Calculated properties

formula	space group	functional	distance to the next valence band [eV]
monoclinic RaBe2H6	C2/c, #15	DFT (r2SCAN)	0.18
monoclinic K2PbCl8	C2/m, #12	r²SCAN+rVV10	0.02